First-principles data

2H-aluminum nitride, B–Mg defect pair (B$_\text{Al}$–Mg$_\text{Al}$), charge 0, spin 1/2, about Cs symmetry, nucleus: Al with 4 N at 1.84 to 1.89 Å, 1.89 Å from the atom with the most spin, mean of 2 alike by HSE06 (remark: the isotropic part lacks core polarization) -> ²⁷Al isotropic hyperfine coupling constant -27.1 MHz, ²⁷Al anisotropic hyperfine constant b (A∥ = a + 2b) 1.15 MHz
α-Al2O3 (R-3c), Zn on Al's site next to interstitial H, charge +1, spin 1/2, about C1 symmetry, nucleus: Al with 6 O at 1.82 to 1.98 Å, 1.89 Å from the atom with the most spin by HSE06 (remark: the isotropic part lacks core polarization) -> ²⁷Al isotropic hyperfine coupling constant -24.1 MHz, ²⁷Al anisotropic hyperfine constant b (A∥ = a + 2b) 0.98 MHz